{"formula": "tetragonal BaNiGe3", "sg": "No. 107", "xc": "MACE-MPA-0 (machine-learned potential)", "lowest optical phonon at the zone centre (negative if imaginary) [cm⁻¹]": 100.6}
{"formula": "orthorhombic CN6O", "sg": "No. 62", "case": "biaxially strained by +1.5% in the (001) plane", "xc": "r²SCAN+D3(BJ)", "remark": "doubtful", "mean electron effective mass [electron masses]": 3.15}
{"formula": "tetragonal Be12Ta", "sg": "No. 139", "xc": "PET-OMat-S (machine-learned potential)", "formation energy [eV per atom]": -0.17}
{"formula": "rhombohedral ZnMn2TiO6", "sg": "No. 146", "xc": "HSE06", "volume [Å³ per atom]": 10.3}